Q: What does DFT (r2SCAN) give for RhRuTe4 (rhodium ruthenium telluride) (P21/c)?
A: The N(EF) is 0.61 per eV per atom.

Task: estimate the r2SCAN+U shifted to the HSE06 gap result for CrRuF6 (chromium ruthenium fluoride) (R-3).
Answer: zero-frequency electronic refractive index 1.79, electronic part of the relative permittivity (εel) 3.19, RI at 589 nm 1.85, double refraction at long wavelengths 0.033, birefringence Δn at 589 nm 0.042 and Abbe number Vd 11

Q: What does r2SCAN+rVV10 give for TaMo4S10 (tantalum molybdenum sulfide) (P1)?
A: The dNN(Mo–S) is 2.40 angstrom and the dNN(Ta–S) is 2.43 angstrom.

Task: estimate the DFT (r2SCAN) result for CaRh2PdB (P4/mmm).
Answer: elastic tensor component C11 303 GPa, elastic tensor component C12 99.9 GPa, elastic tensor component C13 84.8 GPa, elastic tensor component C33 274 GPa, elastic tensor component C44 45.2 GPa and elastic tensor component C66 69.6 GPa

Q: What does r2SCAN+rVV10 give for Nd(HSeO3)(SeO3)·2H2O (P212121)?
A: The n(O 2p) per atom summed over filled states is 4.9 and the occupied O 2p band center relative to the valence band maximum is -2.48 eV.

Task: estimate the DFT (r2SCAN) result for NdMnPO (P4/nmm).
Answer: mean-field transition temperature TMF without 4f moments 1620 K, Weiss temperature neglecting the 4f magnetic moments -2490 K, bandwidth of spin-wave excitations 238 meV and max. magnon speed 26 km s⁻¹

Task: estimate the DFT (r2SCAN) result for Sc4Ir5Ga intermetallic (P4/mmm).
Answer: intensity reflection coefficient at 450 nm 38 %, intensity reflection coefficient at 550 nm 51 %, intensity reflection coefficient at 633 nm 54 % and intensity reflection coefficient at 650 nm 55 %

Q: What does r2SCAN+U+rVV10 give for RbNiRuCl6 (P312)?
A: The conduction-band density-of-states effective mass is 13 m0, the 300 K effective density of conduction-band states NC is 1.2e+21 per cm³, the splitting between the lowest CB and the next like-spin CB is 1.35 eV, the effective mass (holes) is 13 m0, the hole density-of-states effective mass is 10 m0 and the valence band effective density of states Nv at 300 K is 8.1e+20 per cm³.